Task: estimate the SCAN result for CdPb3Se2Te2 in R3m.
Answer: ΔEf -0.48 eV atom⁻¹